Q: What does r²SCAN+rVV10 give for the reaction Zn-O + HF → Zn-F + H-O of one molecule with one Zn-O bond in amorphous-phase Zn2SiO4 (at one 2.04 Å bond picked for a low transition state, with the attacked Zn bonded to 5 O, and the leaving O to 1 Si and 2 Zn at angles of 104° and 125° to the bond, before the molecule comes) (remark: a learned potential made the glass)?
A: The net Bader charge of the zinc atom under attack is 1.39 e and the net atomic charge of the leaving O from Bader analysis is -1.47 e.